Computed values

[r²SCAN+rVV10] Sc-V co-doped m-HfO2 (P21/c), 3.12 cat% Sc and 3.12 cat% V, fully relaxed, single Hf30ScVO64 SQS: mean Bader charge of Sc = 2.13 e, mean Bader charge of Hf = 2.72 e, mean Bader charge of V = 2.34 e, mean Bader charge of O = -1.35 e
[r²SCAN+rVV10] Sc/Mo co-doped orthorhombic Pbcn HfO2 with 6.25% Sc and 3.12% Mo on the cation sites, fully relaxed, single Hf29Sc2MoO64 SQS: mean Bader charge of Sc = 2.15 e, mean Bader charge of Hf = 2.74 e, mean Bader charge of Mo = 2.90 e, mean Bader charge of O = -1.35 e
[r²SCAN+rVV10] ZrO2 in the antipolar Pbca structure, dual-substituted on the cation sublattice with 9.38% Sc and 9.38% V, fully relaxed, single Zr26Sc3V3O64 SQS: mean Bader charge of Sc = 2.13 e, mean Bader charge of Zr = 2.68 e, mean Bader charge of V = 2.34 e, mean Bader charge of O = -1.30 e